PET-MAD-S 1.6 (machine-learned potential) predicts that orthorhombic InGaSb2 (space group Pmc2_1) has a bulk modulus K of 45 GPa.
PET-OMat-S (machine-learned potential) predicts that tetragonal Ta3WMo2 (space group P4/mmm) has a formation enthalpy of -0.15 eV atom⁻¹.